DFT results

Ta2AsP (Imm2) (Imm2 order with 33% unlike pairs) was studied in PET-OMat-S (machine-learned potential), where its energy relative to the Imm2 order with 17% unlike pairs equals -1.228 meV/atom.